Computed values

1. a-Ga-Zn-O (cation ratio Ga:Zn = 5:1), Ga atom (neighbours O at 1.82, 1.84 and 1.90 Å; H at 1.80 Å; nearest metal Ga at 2.70 Å; 1.58 Å from the defect) at an O vacancy holding one H (charge 0; as H on metal; the missing O was bonded to 3 Ga and 1 Zn; nearest metals Ga at 1.6 Å, Ga at 1.9 Å, Ga at 2.0 Å, Zn at 2.6 Å and Ga at 3.5 Å): r2SCAN (remark: a learned potential made the glass; this form is never the stable one in HSE06) s-like net spin within the atom's PAW radius 0.022 electrons, on-site p spin magnetisation within the PAW radius 0.040 electrons, d component of the site-projected spin magnetisation (PAW sphere) 0.019 electrons
2. InGaZnO4 in a low-density amorphous state at 4.75 g/cm³, Ga atom (neighbours O at 1.89, 1.89 and 1.91 Å; H at 1.56 Å; nearest metal Ga at 2.78 Å; 1.56 Å from the defect) at an O vacancy holding one H (charge 0; as H on metal; the missing O was bonded to 1 Ga and 2 Zn; nearest metals Ga at 1.7 Å, Zn at 2.8 Å, Zn at 2.8 Å, In at 3.0 Å and In at 3.6 Å): LAK on r2SCAN geometries (remark: a learned potential made the glass; this form is never the stable one in HSE06) s-like net spin within the atom's PAW radius 0.001 electrons, on-site p spin magnetisation within the PAW radius 0.003 electrons, d component of the site-projected spin magnetisation (PAW sphere) 0.001 electrons
3. amorphous In-Ga-Zn oxide (In:Ga:Zn = 1:1:2), Zn atom (neighbours O at 1.91, 1.92 and 1.99 Å; nearest metal Zn at 2.74 Å; 2.15 Å from the defect) with the most spin in its sphere at an O vacancy with one H 4.3 Å away (charge 0; as H on metal; the missing O was bonded to 2 In and 2 Zn; the metals nearest to the vacant site are Zn at 1.9 Å, In at 2.1 Å, Zn at 2.2 Å, Zn at 2.6 Å and Zn at 3.2 Å): LAK on r2SCAN geometries (remark: a learned potential made the glass; it may ionize in a larger cell; this form is never the stable one in HSE06) s-like net spin within the atom's PAW radius 0.041 electrons, on-site p spin magnetisation within the PAW radius 0.039 electrons, d component of the site-projected spin magnetisation (PAW sphere) 0.005 electrons
4. amorphous In-Ga-Zn-O (In:Ga:Zn = 1:4:1), Ga atom (neighbours O at 1.88, 1.90, 1.94 and 2.34 Å; nearest metal Zn at 2.84 Å; 1.65 Å from the defect) with the most spin in its sphere at an O vacancy (charge +1; the missing O was bonded to 2 Ga and 1 Zn; nearest metals Ga at 1.7 Å, Zn at 1.7 Å, Ga at 2.9 Å, Ga at 3.1 Å and Ga at 3.3 Å): LAK on r2SCAN geometries (remark: a learned potential made the glass; this form is never the stable one in HSE06) s-like net spin within the atom's PAW radius 0.124 electrons, on-site p spin magnetisation within the PAW radius 0.089 electrons, d component of the site-projected spin magnetisation (PAW sphere) 0.003 electrons
5. amorphous In-Ga-Zn-O (In:Ga:Zn = 3:1:2), In atom (neighbours O at 2.13, 2.14 and 2.32 Å; H at 2.38 Å; nearest metal Zn at 2.97 Å; 2.38 Å from the defect) with the most spin in its sphere at an O vacancy holding one H (charge 0; as H on metal; the missing O was bonded to 2 In and 1 Ga; nearest metals Ga at 1.8 Å, In at 2.4 Å, In at 2.5 Å, Ga at 3.1 Å and Zn at 3.2 Å): HSE06 on r2SCAN geometries (remark: a learned potential made the glass; it may ionize in a larger cell; this form is never the stable one in HSE06) s-like net spin within the atom's PAW radius 0.251 electrons, on-site p spin magnetisation within the PAW radius 0.067 electrons, d component of the site-projected spin magnetisation (PAW sphere) 0.003 electrons
6. a-In-Ga-O (cation ratio In:Ga = 2:1), O atom (neighbours In at 2.14 Å (which has 3 O), In at 2.18 Å (5 O), In at 2.19 Å (6 O), In at 2.39 Å (6 O); 2.81 Å from the defect) at an O vacancy holding one H (charge 0; as H on metal; the missing O was bonded to 2 In and 2 Ga; nearest metals Ga at 1.9 Å, Ga at 2.1 Å, In at 2.2 Å, In at 2.6 Å and Ga at 3.4 Å): HSE06 on r2SCAN geometries (remark: a learned potential made the glass; the structure isn't a minimum in HSE06; it may ionize in a larger cell; this form is never the stable one in HSE06) s-like net spin within the atom's PAW radius 0.011 electrons, on-site p spin magnetisation within the PAW radius 0.078 electrons
7. amorphous In-Ga-Zn oxide (In:Ga:Zn = 3:1:1), O atom (neighbours Ga at 1.84 Å (which has 4 O), Ga at 1.85 Å (3 O), Zn at 1.94 Å (4 O); 5.02 Å from the defect) at an O vacancy holding one H (charge 0; as H on metal; the missing O was bonded to 2 In and 2 Zn; nearest metals Zn at 1.8 Å, In at 2.1 Å, Zn at 2.5 Å, In at 2.5 Å and Zn at 3.7 Å): r2SCAN (remark: a learned potential made the glass; it may ionize in a larger cell; this form is never the stable one in HSE06) s-like net spin within the atom's PAW radius 0.010 electrons, on-site p spin magnetisation within the PAW radius 0.039 electrons
8. a-In-Ga-O (cation ratio In:Ga = 1:2), H atom (neighbours Ga at 1.54 Å (which has 3 O), Ga at 2.08 Å (4 O); nearest O at 2.28 and 2.47 Å) at an O vacancy with one H 3.7 Å away (charge 0; as H on metal; the missing O was bonded to 3 Ga; the metals nearest to the vacant site are Ga at 1.7 Å, In at 2.2 Å, In at 2.3 Å, In at 3.0 Å and Ga at 3.4 Å): LAK on r2SCAN geometries (remark: a learned potential made the glass; this form is never the stable one in HSE06) s-like net spin within the atom's PAW radius 0.003 electrons
9. a-Ga-Zn-O (cation ratio Ga:Zn = 2:1), O atom (neighbours Ga at 1.86 Å (which has 3 O), Ga at 1.87 Å (4 O), Ga at 2.06 Å (5 O); 2.69 Å from the defect) at an O vacancy with one H 3.6 Å away (charge 0; as H on metal; the missing O was bonded to 2 Ga and 1 Zn; the metals nearest to the vacant site are Ga at 1.6 Å, Ga at 1.8 Å, Zn at 2.1 Å, Ga at 3.2 Å and Ga at 3.3 Å): LAK on r2SCAN geometries (remark: a learned potential made the glass; this form is never the stable one in HSE06) s-like net spin within the atom's PAW radius 0.006 electrons, on-site p spin magnetisation within the PAW radius 0.071 electrons
10. a-Ga-Zn-O (cation ratio Ga:Zn = 1:2), O atom (neighbours Ga at 1.88 Å (which has 3 O), Zn at 1.93 Å (4 O), Zn at 2.00 Å (5 O), Zn at 2.09 Å (4 O); 2.92 Å from the defect) at an O vacancy holding one H (charge 0; as H on metal; the missing O was bonded to 1 Ga and 2 Zn; nearest metals Zn at 1.7 Å, Ga at 1.9 Å, Zn at 2.3 Å, Zn at 3.2 Å and Zn at 3.4 Å): r2SCAN (remark: a learned potential made the glass; it may ionize in a larger cell; this form is never the stable one in HSE06) s-like net spin within the atom's PAW radius 0.007 electrons, on-site p spin magnetisation within the PAW radius 0.044 electrons
11. amorphous In-Ga oxide (In:Ga = 3:1), In atom (neighbours O at 2.11, 2.14, 2.20 and 2.53 Å; nearest metal In at 3.30 Å; 2.01 Å from the defect) with the most spin in its sphere at an O vacancy holding one H (charge 0; as H on metal; the missing O was bonded to 2 In and 1 Ga; nearest metals In at 2.0 Å, Ga at 2.2 Å, Ga at 2.9 Å, In at 3.3 Å and In at 3.6 Å): r2SCAN (remark: a learned potential made the glass; it may ionize in a larger cell; this form is never the stable one in HSE06) s-like net spin within the atom's PAW radius 0.198 electrons, on-site p spin magnetisation within the PAW radius 0.065 electrons, d component of the site-projected spin magnetisation (PAW sphere) -0.004 electrons
12. amorphous In-Ga-Zn-O (In:Ga:Zn = 1:3:6), In atom (neighbours O at 2.13, 2.14, 2.19 and 2.22 Å; nearest metal Zn at 3.23 Å; 2.28 Å from the defect) with the most spin in its sphere at an O vacancy holding one H (charge 0; as H on metal; the missing O was bonded to 3 In and 1 Zn; nearest metals Zn at 2.3 Å, In at 2.3 Å, In at 2.3 Å, In at 2.6 Å and In at 3.0 Å): r2SCAN (remark: a learned potential made the glass; it may ionize in a larger cell; this form is never the stable one in HSE06) s-like net spin within the atom's PAW radius 0.138 electrons, on-site p spin magnetisation within the PAW radius 0.028 electrons, d component of the site-projected spin magnetisation (PAW sphere) 0.002 electrons
13. a-In-Ga-O (cation ratio In:Ga = 1:5), H atom (neighbours Ga at 1.54 Å (which has 3 O), Ga at 2.02 Å (5 O); nearest O at 2.32 and 2.46 Å) at an O vacancy holding one H (charge 0; as H on metal; the missing O was bonded to 3 Ga; nearest metals Ga at 1.9 Å, Ga at 1.9 Å, Ga at 2.5 Å, Ga at 3.3 Å and Ga at 3.5 Å): HSE06 on r2SCAN geometries (remark: a learned potential made the glass; this form is never the stable one in HSE06) s-like net spin within the atom's PAW radius 0.001 electrons
14. a-In-Zn-O (cation ratio In:Zn = 1:2), H atom (neighbours Zn at 1.65 Å (which has 4 O), In at 1.85 Å (4 O); nearest O at 2.57 and 2.69 Å) at an O vacancy with one H 2.4 Å away (charge 0; as H on metal; the missing O was bonded to 2 In and 1 Zn; the metals nearest to the vacant site are In at 1.8 Å, Zn at 1.8 Å, In at 2.4 Å, In at 3.1 Å and Zn at 3.7 Å): LAK on r2SCAN geometries (remark: a learned potential made the glass; this form is never the stable one in HSE06) s-like net spin within the atom's PAW radius 0.005 electrons
15. a-In-Ga-O (cation ratio In:Ga = 1:1), In atom (neighbours O at 2.10, 2.12, 2.18, 2.24, 2.26 and 2.44 Å; nearest metal Ga at 3.06 Å; 4.8 Å from the defect) at an O vacancy with one H 3.2 Å away (charge 0; as H on metal; the missing O was bonded to 1 In and 2 Ga; the metals nearest to the vacant site are In at 1.6 Å, Ga at 2.0 Å, Ga at 2.7 Å, Ga at 3.5 Å and In at 3.7 Å): LAK on r2SCAN geometries (remark: a learned potential made the glass; this form is never the stable one in HSE06) s-like net spin within the atom's PAW radius 0.002 electrons, on-site p spin magnetisation within the PAW radius 0.001 electrons, d component of the site-projected spin magnetisation (PAW sphere) 0.001 electrons
16. amorphous In-Ga-Zn oxide (In:Ga:Zn = 2:1:2), In atom (neighbours O at 2.09, 2.13, 2.14, 2.21, 2.22 and 2.51 Å; nearest metal Zn at 2.89 Å; 5.32 Å from the defect) at an O vacancy holding one H (charge 0; as H on metal; the missing O was bonded to 2 In and 1 Ga; nearest metals Ga at 1.6 Å, In at 1.7 Å, Ga at 3.3 Å, In at 3.4 Å and Zn at 3.5 Å): HSE06 on r2SCAN geometries (remark: a learned potential made the glass; it may ionize in a larger cell; this form is never the stable one in HSE06) s-like net spin within the atom's PAW radius 0.003 electrons, on-site p spin magnetisation within the PAW radius 0.001 electrons, d component of the site-projected spin magnetisation (PAW sphere) 0.000 electrons
17. amorphous In-Ga-Zn-O (In:Ga:Zn = 4:1:1), O atom (neighbours Ga at 1.91 Å (which has 5 O), Ga at 2.05 Å (4 O), In at 2.10 Å (5 O), In at 2.24 Å (6 O); 2.73 Å from the defect) at an O vacancy with one H 2.0 Å away (charge 0; as H on metal; the missing O was bonded to 3 In and 1 Zn; the metals nearest to the vacant site are In at 1.9 Å, Ga at 1.9 Å, In at 2.5 Å, In at 3.0 Å and Zn at 3.0 Å): r2SCAN (remark: a learned potential made the glass; the structure isn't a minimum in HSE06; it may ionize in a larger cell; this form is never the stable one in HSE06) s-like net spin within the atom's PAW radius 0.003 electrons, on-site p spin magnetisation within the PAW radius 0.035 electrons
18. amorphous In-Ga-Zn-O (In:Ga:Zn = 1:2:1), O atom (neighbours Ga at 1.85 Å (which has 4 O), Ga at 2.03 Å (5 O), In at 2.21 Å (4 O); 3.55 Å from the defect) at an O vacancy with one H 3.4 Å away (charge 0; as H on metal; the missing O was bonded to 1 In, 2 Ga and 1 Zn; the metals nearest to the vacant site are In at 1.8 Å, Zn at 2.0 Å, Ga at 2.5 Å, Ga at 3.2 Å and Ga at 3.3 Å): LAK on r2SCAN geometries (remark: a learned potential made the glass; this form is never the stable one in HSE06) s-like net spin within the atom's PAW radius 0.004 electrons, on-site p spin magnetisation within the PAW radius 0.057 electrons
19. a-In-Zn-O (cation ratio In:Zn = 5:1), In atom (neighbours O at 2.10, 2.12, 2.13, 2.14 and 2.37 Å; nearest metal In at 3.11 Å; 2.0 Å from the defect) with the most spin in its sphere at an O vacancy with one H 3.6 Å away (charge 0; as H on metal; the missing O was bonded to 4 In; the metals nearest to the vacant site are In at 2.0 Å, In at 2.2 Å, In at 2.4 Å, In at 2.5 Å and In at 3.5 Å): r2SCAN (remark: a learned potential made the glass; it may ionize in a larger cell; this form is never the stable one in HSE06) s-like net spin within the atom's PAW radius 0.045 electrons, on-site p spin magnetisation within the PAW radius 0.036 electrons, d component of the site-projected spin magnetisation (PAW sphere) 0.010 electrons
20. amorphous In-Ga-Zn-O (In:Ga:Zn = 4:2:3), O atom (neighbours In at 2.06 Å (which has 3 O), In at 2.15 Å (6 O), In at 2.18 Å (5 O), In at 2.23 Å (5 O); 4.28 Å from the defect) at an O vacancy holding one H (charge 0; as H on metal; the missing O was bonded to 2 In and 1 Zn; nearest metals Zn at 1.8 Å, In at 1.8 Å, In at 3.3 Å, Ga at 3.5 Å and In at 3.5 Å): r2SCAN (remark: a learned potential made the glass; it may ionize in a larger cell; this form is never the stable one in HSE06) s-like net spin within the atom's PAW radius 0.009 electrons, on-site p spin magnetisation within the PAW radius 0.059 electrons
21. a-In-Zn-O (cation ratio In:Zn = 2:1), In atom (neighbours O at 2.07, 2.13, 2.15, 2.18 and 2.22 Å; nearest metal In at 2.93 Å; 5.6 Å from the defect) at an O vacancy holding one H (charge 0; as H on metal; the missing O was bonded to 3 In; nearest metals In at 1.8 Å, In at 2.3 Å, In at 2.3 Å, Zn at 3.1 Å and In at 3.5 Å): HSE06 on r2SCAN geometries (remark: a learned potential made the glass; it may ionize in a larger cell; this form is never the stable one in HSE06) s-like net spin within the atom's PAW radius 0.002 electrons, on-site p spin magnetisation within the PAW radius 0.001 electrons, d component of the site-projected spin magnetisation (PAW sphere) 0.000 electrons
22. amorphous In-Ga-Zn oxide (In:Ga:Zn = 2:1:1), In atom (neighbours O at 2.05, 2.16, 2.22 and 2.44 Å; nearest metal In at 3.11 Å; 1.83 Å from the defect) with the most spin in its sphere at an O vacancy with one H 2.4 Å away (charge 0; as H on metal; the missing O was bonded to 1 In and 2 Ga; the metals nearest to the vacant site are In at 1.8 Å, In at 2.4 Å, Ga at 2.6 Å, Zn at 3.0 Å and Ga at 3.5 Å): LAK on r2SCAN geometries (remark: a learned potential made the glass; this form is never the stable one in HSE06) s-like net spin within the atom's PAW radius 0.187 electrons, on-site p spin magnetisation within the PAW radius 0.107 electrons, d component of the site-projected spin magnetisation (PAW sphere) -0.006 electrons
23. amorphous Ga2O3, O atom (neighbours Ga at 1.88 Å (which has 4 O), Ga at 1.89 Å (4 O), Ga at 2.09 Å (4 O); 2.35 Å from the defect) at an O vacancy with one H 2.5 Å away (charge 0; as H on metal; the missing O was bonded to 3 Ga; the metals nearest to the vacant site are Ga at 1.8 Å, Ga at 1.8 Å, Ga at 2.5 Å, Ga at 3.1 Å and Ga at 3.4 Å): r2SCAN (remark: a learned potential made the glass; this form is never the stable one in HSE06) s-like net spin within the atom's PAW radius 0.009 electrons, on-site p spin magnetisation within the PAW radius 0.049 electrons
24. amorphous In-Ga-Zn-O (In:Ga:Zn = 1:1:4), O atom (neighbours Zn at 1.90 Å (which has 4 O), Zn at 1.95 Å (4 O), Zn at 1.95 Å (3 O), Zn at 2.11 Å (4 O); 3.54 Å from the defect) at an O vacancy (charge +1; the missing O was bonded to 4 Zn; nearest metals Zn at 1.8 Å, Zn at 2.1 Å, Zn at 3.1 Å, Zn at 3.2 Å and In at 3.4 Å): HSE06 on r2SCAN geometries (remark: a learned potential made the glass; it may ionize in a larger cell; this form is never the stable one in HSE06) s-like net spin within the atom's PAW radius 0.005 electrons, on-site p spin magnetisation within the PAW radius 0.042 electrons
25. a-In-Zn-O (cation ratio In:Zn = 1:5), O atom (neighbours Zn at 1.98 Å (which has 4 O), Zn at 2.02 Å (4 O), Zn at 2.02 Å (4 O), In at 2.13 Å (4 O); 4.78 Å from the defect) at an O vacancy holding one H (charge 0; as H on metal; the missing O was bonded to 1 In and 3 Zn; nearest metals Zn at 1.9 Å, Zn at 2.2 Å, Zn at 2.2 Å, In at 2.7 Å and Zn at 3.1 Å): HSE06 on r2SCAN geometries (remark: a learned potential made the glass; it may ionize in a larger cell; this form is never the stable one in HSE06) s-like net spin within the atom's PAW radius 0.005 electrons, on-site p spin magnetisation within the PAW radius 0.045 electrons
26. amorphous In-Ga-Zn-O (In:Ga:Zn = 3:2:1), O atom (neighbours Ga at 2.03 Å (which has 4 O), Zn at 2.03 Å (4 O), In at 2.13 Å (4 O), In at 2.20 Å (6 O); 2.61 Å from the defect) at an O vacancy with one H 3.1 Å away (charge 0; as H on metal; the missing O was bonded to 2 In and 2 Ga; the metals nearest to the vacant site are Zn at 2.2 Å, In at 2.2 Å, In at 2.3 Å, In at 2.5 Å and Ga at 3.6 Å): r2SCAN (remark: a learned potential made the glass; it may ionize in a larger cell; this form is never the stable one in HSE06) s-like net spin within the atom's PAW radius 0.005 electrons, on-site p spin magnetisation within the PAW radius 0.041 electrons
27. amorphous In-Ga-Zn-O (In:Ga:Zn = 2:1:3), In atom (neighbours O at 2.03, 2.10, 2.30 and 2.44 Å; nearest metal In at 2.99 Å; 1.72 Å from the defect) with the most spin in its sphere at an O vacancy with one H 2.1 Å away (charge 0; as H on metal; the missing O was bonded to 2 In, 1 Ga and 1 Zn; the metals nearest to the vacant site are In at 1.7 Å, In at 1.8 Å, Ga at 2.5 Å, Zn at 2.6 Å and Zn at 3.2 Å): HSE06 on r2SCAN geometries (remark: a learned potential made the glass; this form is never the stable one in HSE06) s-like net spin within the atom's PAW radius 0.084 electrons, on-site p spin magnetisation within the PAW radius 0.087 electrons, d component of the site-projected spin magnetisation (PAW sphere) 0.014 electrons
28. amorphous Ga-Zn oxide (Ga:Zn = 1:5), Zn atom (neighbours O at 1.90 and 1.92 Å; H at 1.65 Å; nearest metal Ga at 2.57 Å; 1.56 Å from the defect) at an O vacancy holding one H (charge 0; as H on metal; the missing O was bonded to 1 Ga and 2 Zn; nearest metals Zn at 1.6 Å, Ga at 1.9 Å, Zn at 1.9 Å, Zn at 3.1 Å and Zn at 3.5 Å): LAK on r2SCAN geometries (remark: a learned potential made the glass; it may ionize in a larger cell; this form is never the stable one in HSE06) s-like net spin within the atom's PAW radius 0.002 electrons, on-site p spin magnetisation within the PAW radius 0.043 electrons, d component of the site-projected spin magnetisation (PAW sphere) 0.026 electrons